First-principles data

r2SCAN run on NpAs (Fm-3m), (001) surface, 14.3 Å film (remark: doubtful: the cell isn't fully relaxed) finished: work function = 3.62 eV
HISS run on CoIr(11-20) surface (No. 187), 7.9 Å thick film finished: work function = 4.28 eV
PBEsol run on Sn2Al3RuSc3(10-10) surface (No. 189), 6.0 Å thick film finished: work function = 3.95 eV
LDA run on MgTaIrZn (F-43m), (110) surface, 17.7 Å film finished: work function = 4.57 eV
HSE06 run on SrIrNiZn (R3m), (11-20) surface, 8.4 Å film finished: work function = 3.64 eV
HSE06 run on In3Ti4Hf2(100) surface (No. 12), 6.9 Å thick film finished: work function = 4.00 eV
LDA run on TiPd4 (I4/m), (001) surface, 7.7 Å film finished: work function = 4.83 eV
PBEsol run on Ti4SiBi2 (I4/mcm), (101) surface, 11.1 Å film finished: work function = 3.83 eV
r2SCAN run on GaPtZr4(100) surface (No. 97), 10.0 Å thick film finished: work function = 3.17 eV
HSE06 run on Pd8Cr(110) surface (No. 139), 11.6 Å thick film (remark: not the ground state) finished: work function = 4.99 eV
r2SCAN run on RhGeO4 (Cmmm), (100) surface, 12.6 Å film finished: work function = 6.80 eV
r2SCAN run on BaCa3Pd, (10-10) film, about 14 Å thick (on the ordered crystal's own axes), with Sr for the outermost Ba finished: work function = 2.73 eV
HSE06 run on ZnRhY, slab cut parallel to the (10-10) plane, roughly 12 angstroms thick, using the ordered phase's crystallographic axes finished: work function = 3.04 eV
HSE06 run on InAuSc(10-10) surface (No. 194), 4.1 Å thick film finished: work function = 3.13 eV
HSE06 run on In3NiPd(10-10) surface (No. 164), 15.4 Å thick film finished: work function = 4.40 eV
r2SCAN run on PdVNb6(100) surface (No. 139), 11.4 Å thick film finished: work function = 4.36 eV
PBEsol run on Sc2YN3(100) surface (No. 129), 8.2 Å thick film finished: work function = 2.52 eV
HSEsol run on EuPd3 (Pm-3m), (111) surface, 7.1 Å film finished: work function = 3.67 eV
r2SCAN+D3(BJ) run on Pt5V4Ti(110) surface (No. 123), 5.7 Å thick film finished: work function = 4.58 eV
PBEsol run on CuAuPtTi(100) surface (No. 119), 7.8 Å thick film finished: work function = 5.09 eV
r2SCAN run on AlTi4C2S(11-20) surface (No. 187), 7.8 Å thick film finished: work function = 3.40 eV
r2SCAN run on BiCsN(010) surface (No. 12), 8.1 Å thick film finished: work function = 2.33 eV
r2SCAN run on Ti2HfTe6, nanosheet finished: work function = 4.99 eV
r2SCAN run on GaOsNbMg(110) surface (No. 216), 6.6 Å thick film finished: work function = 4.12 eV
r2SCAN run on WTa4(100) surface (No. 87), 7.3 Å thick film finished: work function = 4.04 eV
SG4 run on LiK5Sb2(10-10) surface (No. 166), 8.6 Å thick film finished: work function = 2.31 eV
vdW-DF2 run on IrCoAl2, (110) film, about 10 Å thick finished: work function = 5.14 eV
PBEsol run on AuMn2N(11-20) surface (No. 166), 4.3 Å thick film (remark: doubtful) finished: work function = 4.42 eV
r2SCAN+rVV10 run on MnPtCu2 (I4/mmm), (100) surface, 3.7 Å film finished: work function = 4.31 eV
PBEsol run on CeMg(110) surface (No. 221), 16.0 Å thick film finished: work function = 2.82 eV
r2SCAN run on Ru6Nb2B(111) surface (No. 225), 4.5 Å thick film finished: work function = 4.96 eV
HISS run on LaTe2S, neutral Te vacancy in a sheet, 32-atom cell (remark: doubtful) finished: work function = 5.10 eV